First-principles data

Calculations on an Au_i center in rock salt MgO with r2SCAN meta-GGA (remark: the spin is unsure; a lower state may be missing) yield an on-site magnetic moment of Au in the 0 charge state, integrated over the PAW sphere of 0.18 Bohr magnetons.